Formula & Case & Theory & Remark & Result \\
\hline
rearranged configuration of F- and NH-bearing amorphous Si3N4 & one impact of a neutral 25 eV Cl atom, θi = 0°, b = 1.77 Å from H at +0.7 Å and 1.30 Å from N at 0 Å relative to the top, T_slab = 0 K, depth positive below the host's top atom and negative above & r²SCAN molecular dynamics & one trajectory, not a mean; a learned potential made the glass & gain in potential energy (at 46.8 fs) 11.99 eV; gain in potential energy (at 96.7 fs) 15.99 eV; gain in potential energy (at 170 fs) 11.96 eV; gain in potential energy (at 250.4 fs) 10.06 eV; gain in potential energy (at 331.2 fs) 6.30 eV \\
bare m-HfO2(-111) surface & one impact of a neutral 25 eV Br atom, θ = 0°, aim point 0.1 Å from the topmost Hf atom, impact parameters 1.69 Å to O at the top and 0.10 Å to Hf at 0.9 Å below the top, T = 0 K, depth positive below the host's topmost atom and negative above & r²SCAN molecular dynamics & the total energy wasn't well conserved; one trajectory, not a mean & gain in potential energy (at 53.3 fs) 3.56 eV; gain in potential energy (at 72.8 fs) 6.04 eV; gain in potential energy (at 92.2 fs) 10.68 eV; gain in potential energy (at 113.1 fs) 14.16 eV; gain in potential energy (at 134.4 fs) 14.25 eV; gain in potential energy (at 174.4 fs) 14.86 eV \\